Simulation summary

SiO2 (amorphous, surface OH: 4.1 nm⁻²), band of the rock of CH3 bonded to Si (the highest in wavenumber of 3 such; 3 modes per cell) at the reacting site after the step O-H* + SiMe3Cl → O-SiMe3* + HCl, 1.5 nm² per periodic cell | r²SCAN+rVV10 (remark: such values missed their lab check in r2SCAN+rVV10; one small patch, and a learned potential made the glass; the product may have lower forms) | intensity-weighted band center in the harmonic approximation: 853 1/cm | harmonic frequency with H replaced by D: 753 1/cm
amorphous InGaZnO4, O atom (bonded to 1 In, 1 Ga and 1 Zn; 2.55 Å from the defect) at interstitial H (charge -1; as H on metal; nearest metals Zn at 1.6 Å, Ga at 1.9 Å, Zn at 2.7 Å, Zn at 3.0 Å and Zn at 3.6 Å) | HSE06 on r²SCAN geometries (remark: such values missed their lab check; a learned potential made the glass; usually not the lowest form at this charge) | ¹⁷O quadrupolar coupling constant C_Q: 4.73 MHz